Calculated properties

When Al$_2$B$_3$P$_4$Sb [R3m] is calculated with r2SCAN+SOC, the calculated energy gap is 0.61 eV.
When Sc$_2$AlN$_3$ [Immm] (P = 5 GPa) is calculated with GW (G₀W₀@HSE06), the calculated energy gap is 1.79 eV.
We ran DFT-HSE06 on CsRbAu$_2$Cl$_2$F$_4$ [Cm] and found that its calculated energy gap is 2.66 eV.
When LaAg4 [I4/mmm] is calculated with DFT-HSE06, the calculated energy gap is 0.00 eV.
We ran PBE0 on YLu$_3$S$_8$ [P1] (constrained to the YSc$_3$S$_8$ lattice) and found that its calculated energy gap is 3.27 eV.
When Al2CO [P-4m2] (+3% biaxial strain in the (001) plane) is calculated with LMBJ, the calculated energy gap is 2.61 eV.
We ran evGW0@r2SCAN on Rb$_2$HfI$_6$ [R$\bar{3}$] and found that its calculated energy gap is 4.40 eV.
When LuCoPO [P4/nmm] (+0.75% (001) biaxial strain) is calculated with rMS-RPBEl, the calculated energy gap is 0.00 eV.